DFT results

| compound | space group | case | theory | ΔE_sub [eV] |
|---|---|---|---|---|
| Mo3NaSe3 | P6_3/m, No. 176 | Li_Na, substituted fraction x = 1/4 | DFT-r2SCAN | 0.37 |